Computed values

* indium gallium oxide (amorphous, 2 In per 1 Ga), O atom (bonded to 2 In and 1 Ga; to 3 In and 1 Ga without the defect; 3.21 Å from the defect) at an O vacancy (charge +2; the missing O was bonded to 2 In and 1 Ga; nearest metals Ga at 1.9 Å, In at 2.5 Å, In at 2.8 Å, In at 3.2 Å and In at 3.6 Å): LAK on r2SCAN geometries (remark: such values missed their lab check; a learned potential made the glass; includes a lasting rearrangement of the glass) ¹⁷O quadrupole coupling constant (C_Q) 4.15 MHz
* tetragonal Al<sub>3</sub>Hf in I4/mmm, v<sub>Al</sub>–C<sub>i</sub> center, vacancy on the 4d Al site, in a hole beside the vacant site, D022 structure: r2SCAN + defect scattering theory (remark: not checked against measurements) orientationally averaged specific residual resistivity (dilute limit) 26.4 μΩ cm per at.%, Δρ<sub>0</sub>,a/c in the dilute limit 25.9 μΩ cm per at.%, dilute-limit defect resistivity per at.% for current along c 27.3 μΩ cm per at.%